First-principles data

Within r2SCAN+rVV10, wurtzite AlN with 16.7% Ca and 16.7% Ti on the cation sublattice ((0001) film at -1% biaxial strain, one quasi-random Al32Ca8Ti8N48 cell) (remark: not checked against measurements) is found to have a lattice parameter a of 3.217 Å and a c-axis length of 5.145 Å.